First-principles data

YCu2Zn5 (No. 71) by r2SCAN → colour CIELAB (L*) 86, colour CIELAB (a*) 3, colour CIELAB (b*) 12, colour CIELAB (C*) 12